harmonic transition-state theory on optB88-vdW//rev-vdW-DF2 run on reaction HCOOH* → HCO* + OH* on Ru(0001) precovered with 1.9 (EtCp) per nm², cell cross-section 1.59 nm^2 (remark: the same calculation in rev-vdW-DF2 missed its lab check on clean surfaces' barriers; an adsorbed state may be short-lived) finished: log10 of the backward rate constant in site⁻¹ s⁻¹ at 300 °C and unit coverages = 6.8
harmonic transition-state theory on r2SCAN+rVV10//rev-vdW-DF2 run on the reaction Ir(CH2CHCH2)(CO)3* + O* → Ir(CH2CCH2)(CO)3* + OH* on Ir(111) (remark: the same calculation in rev-vdW-DF2 missed its lab check on barriers; the barrier may be far too high, as the path may not begin at the reactant's lowest pose) finished: log10 of the backward rate constant in site⁻¹ s⁻¹ at 300 °C and unit coverages = -1.2
harmonic transition-state theory on optB88-vdW//rev-vdW-DF2 run on formation of 2 O* from O2* on the Si-terminated (112) facet of tetragonal MoSi2 initially covered by 12.1 O adatoms per nm², cell cross-section 1.24 nm^2 (remark: the same calculation in rev-vdW-DF2 missed its lab check on clean surfaces' barriers; the surface itself rearranges; the layer rearranges into a higher form than its reference, and a lower one may exist; the layer has a lower arrangement that the search missed; may include a further rebuilding of the surface; the path may rise further; only an estimate, as no saddle converged) finished: log10 of the backward rate constant in site⁻¹ s⁻¹ at 300 °C and unit coverages = -21.3
harmonic transition-state theory on rev-vdW-DF2 run on the reaction SiCl2* → SiCl* + Cl* on Sc/Si-terminated ScSi(010) (axes c < a < b) (remark: this method missed its lab check on barriers; the program warned about an electronic state; a bond is so stretched that an adsorbate may be little more than its pieces; the barrier may be far too high, as the path may not begin at the reactant's lowest pose; only an estimate, as no saddle converged) finished: log10 of the backward rate constant in site⁻¹ s⁻¹ at 300 °C and unit coverages = -3.2
harmonic transition-state theory on rev-vdW-DF2 run on Al(CH3)3Cl(ads) → Al(CH3)2Cl(ads) + CH3(ads) on Al3Ti(110) with Al termination (remark: this method missed its lab check on barriers; an adsorbate has partly split) finished: log10 of the backward rate constant in site⁻¹ s⁻¹ at 300 °C and unit coverages = 5.7
harmonic transition-state theory on r2SCAN+rVV10//rev-vdW-DF2 run on reaction Mo(Cp)* → Mo* + (Cp)* on Mo(110) precovered with 10.7 O per nm², cell cross-section 1.12 nm^2 (remark: the same calculation in rev-vdW-DF2 missed its lab check on clean surfaces' barriers; the layer rearranges into a higher form than its reference, and a lower one may exist; the layer has a lower arrangement that the search missed; the saddle has no imaginary mode on a rigid slab; DFT didn't follow the whole path) finished: log10 of the backward rate constant in site⁻¹ s⁻¹ at 300 °C and unit coverages = -2.4
harmonic transition-state theory on r2SCAN+rVV10//rev-vdW-DF2 run on H transfer from adsorbed Si2H6 to the surface, leaving adsorbed SiH3SiH2, on Si-terminated C54-TiSi2(111) already bearing 4.4 CH3CH(CH3)O per square nanometer, cell cross-section 1.36 nm^2 (remark: the same calculation in rev-vdW-DF2 missed its lab check on clean surfaces' barriers; the surface itself rearranges; the layer rearranges into a higher form than its reference, and a lower one may exist; an adsorbed state may be short-lived; the layer has a lower arrangement that the search missed; counts from the reactant's rearranged layer; the top may be too high, as its layer is in a higher form than the reactant's; the search may have missed a lower arrangement of the layer; the barrier may be far too high, as the top wasn't joined to the reactant; no saddle, as the path falls straight to the products; further bonds break past the saddle) finished: log10 of the backward rate constant in site⁻¹ s⁻¹ at 300 °C and unit coverages = 8.5
harmonic transition-state theory on RPBE//rev-vdW-DF2 run on the reaction Sc(Cp)* → Sc(cyclo[CCHCHCHCH])* + H* on Al/Sc-terminated Al3Sc(111) precovered with 13.8 Al per nm², 1.16 nm² cell (remark: the surface itself rearranges) finished: log10 of the backward rate constant in site⁻¹ s⁻¹ at 300 °C and unit coverages = 1.7
harmonic transition-state theory on r2SCAN+rVV10//rev-vdW-DF2 run on reaction N2* → 2 N* on Si-terminated NbSi2(10-12) (remark: the same calculation in rev-vdW-DF2 missed its lab check on barriers; the surface itself rearranges) finished: log10 of the backward rate constant in site⁻¹ s⁻¹ at 300 °C and unit coverages = -11.2
harmonic transition-state theory on rev-vdW-DF2 run on dissociation of adsorbed WOF3 into WF3* and O* on Si-terminated t-WSi2(112) (tetragonal) (remark: this method missed its lab check on barriers; the surface itself rearranges; a much lower path may exist) finished: log10 of the backward rate constant in site⁻¹ s⁻¹ at 300 °C and unit coverages = 6.2
harmonic transition-state theory on optB88-vdW//rev-vdW-DF2 run on reaction MoH(NH3)Cp2* → MoHCp2* + NH3* on Mo/N-terminated β-Mo2N(001) (remark: the same calculation in rev-vdW-DF2 missed its lab check on barriers; the program warned about an electronic state) finished: log10 of the backward rate constant in site⁻¹ s⁻¹ at 300 °C and unit coverages = 2.8
harmonic transition-state theory on optB88-vdW//rev-vdW-DF2 run on AlH(CH3)Cl* → AlH(CH3)* + Cl* on Al/Rh-terminated RhAl(110) (remark: the same calculation in rev-vdW-DF2 missed its lab check on barriers; a bond is so stretched that an adsorbate may be little more than its pieces) finished: log10 of the backward rate constant in site⁻¹ s⁻¹ at 300 °C and unit coverages = 12.2
harmonic transition-state theory on RPBE//rev-vdW-DF2 run on surface reaction MoCl5* + H* → MoCl4* + HCl* on the Si-terminated Mo5Si3(110) surface (remark: a bond is so stretched that an adsorbate may be little more than its pieces; only an estimate, as no saddle converged; further bonds break past the saddle) finished: log10 of the backward rate constant in site⁻¹ s⁻¹ at 300 °C and unit coverages = -3.4
harmonic transition-state theory on r2SCAN+rVV10//rev-vdW-DF2 run on CH3NH2(a) → CH3NH(a) + H(a) on the Al-terminated (100) face of RuAl (remark: the same calculation in rev-vdW-DF2 missed its lab check on barriers) finished: log10 of the backward rate constant in site⁻¹ s⁻¹ at 300 °C and unit coverages = 4.2, reactive sticking coefficient at 300 °C (log10) = -1.5
harmonic transition-state theory on r2SCAN+rVV10//rev-vdW-DF2 run on BBB* → B2* + B* on Al/Ni-terminated NiAl(110) (remark: the same calculation in rev-vdW-DF2 missed its lab check on barriers; the surface itself rearranges; the saddle has no imaginary mode on a rigid slab) finished: log10 of the backward rate constant in site⁻¹ s⁻¹ at 300 °C and unit coverages = 3.3
harmonic transition-state theory on RPBE//rev-vdW-DF2 run on reaction Al(CH3CH(CH2)CH3)2(Cp)* → Al(CH3CH(CH2)CH3)(Cp)* + CH3CH(CH2)CH3* on Al-terminated θ-CuAl2(001) (remark: a bond is so stretched that an adsorbate may be little more than its pieces) finished: log10 of the backward rate constant in site⁻¹ s⁻¹ at 300 °C and unit coverages = 6.1
harmonic transition-state theory on r2SCAN+rVV10//rev-vdW-DF2 run on BH2Cl* → BHCl* + H* on Rh(211) (remark: the same calculation in rev-vdW-DF2 missed its lab check on barriers; the slab's lower magnetic state isn't used) finished: log10 of the backward rate constant in site⁻¹ s⁻¹ at 300 °C and unit coverages = 8.6, reactive sticking coefficient at 300 °C (log10) = 0.0
harmonic transition-state theory on RPBE//rev-vdW-DF2 run on reaction dmap* → CH3N(CH3)CH2C(CH3)O* + H* on Ni/Si-terminated NiSi(111) precovered with 10.4 O per nm², 1.16 nm² cell, dmap: 1-dimethylamino-2-propoxide (remark: the surface itself rearranges; the layer rearranges into a lower form than its reference; the layer has a lower arrangement that the search missed; the search may have missed a lower arrangement of the layer; may include a further rebuilding of the surface; may be too fast, as any rise to the separated fragments isn't counted) finished: log10 of the backward rate constant in site⁻¹ s⁻¹ at 300 °C and unit coverages = -3.1
harmonic transition-state theory on RPBE//rev-vdW-DF2 run on H2O* + Cl* → HCl* + OH* on the Si-terminated PtSi(011) surface (b < a < c) finished: log10 of the backward rate constant in site⁻¹ s⁻¹ at 300 °C and unit coverages = 11.1
harmonic transition-state theory on RPBE//rev-vdW-DF2 run on the reaction TiF4* + AlI2* → AlFI2* + TiF3* on Al-terminated γ-TiAl(110) (remark: may include the slab's own magnetism) finished: log10 of the backward rate constant in site⁻¹ s⁻¹ at 300 °C and unit coverages = 11.2
harmonic transition-state theory on rev-vdW-DF2 run on WF6* + B* → WF5* + BF* on W(110) (remark: this method missed its lab check on barriers; DFT didn't follow the whole path) finished: log10 of the backward rate constant in site⁻¹ s⁻¹ at 300 °C and unit coverages = -13.4
harmonic transition-state theory on RPBE//rev-vdW-DF2 run on SiCl3CH3* → CH3* + SiCl3* on Si-terminated RhSi(011) (MnP type, lattice parameters b < a < c) (remark: a structure isn't fully relaxed) finished: log10 of the backward rate constant in site⁻¹ s⁻¹ at 300 °C and unit coverages = -5.4, reactive sticking coefficient at 300 °C (log10) = -20.2
harmonic transition-state theory on r2SCAN+rVV10//rev-vdW-DF2 run on decomposition of adsorbed SiI3N(C(CH3)(NCH(CH3)2))(CH(CH3)2) to adsorbed N,N'-diisopropylacetamidinate and adsorbed SiI3 on the Ni termination of δ-Ni2Si(100) (indexed with b < a < c), iPr-amd: N,N'-diisopropylacetamidinate (remark: the same calculation in rev-vdW-DF2 missed its lab check on barriers; the path may rise further; only an estimate, as no saddle converged; further bonds break past the saddle) finished: log10 of the backward rate constant in site⁻¹ s⁻¹ at 300 °C and unit coverages = -7.6, reactive sticking coefficient at 300 °C (log10) = 0.0
harmonic transition-state theory on rev-vdW-DF2 run on the reaction Al(N(CH3)2)3* + Ta(CH3)3Cl2* → Al(N(CH3)2)3Cl* + Ta(CH3)3Cl* on Al-terminated Al3Ta(110) (remark: this method missed its lab check on barriers) finished: log10 of the backward rate constant in site⁻¹ s⁻¹ at 300 °C and unit coverages = -3.4